* trigonal Hf₄ZrS₆Se₄ in P3m1, #156, point defect As(Se) (site 2 of 4), substitution level 1/12: HSE06+D3(BJ) computed maximum bandgap in the neighbourhood of the Fermi energy 0.700 eV, computed energy separation between the highest filled and lowest empty states 0.000 eV
* Pt3Pd3S11Cl in Cm, close pair: HSE06+D3(BJ) computed maximum bandgap in the neighbourhood of the Fermi energy 0.811 eV, computed energy separation between the highest filled and lowest empty states 0.154 eV
* monoclinic Mo₄S₅Te₃ in Pm, #6, point defect Bi(Te) (site 1 of 3), substitution level 1/6: r2SCAN (remark: doubtful: the moment doesn't fit the electron count, so bands are partly filled on this k-mesh) computed maximum bandgap in the neighbourhood of the Fermi energy 0.322 eV, computed energy separation between the highest filled and lowest empty states 0.000 eV
* CoCNO2H5Cl2 in C2/c, neutral Cl vacancy, 48-atom cell: r²SCAN+rVV10 computed maximum bandgap in the neighbourhood of the Fermi energy 0.727 eV, computed energy separation between the highest filled and lowest empty states 0.093 eV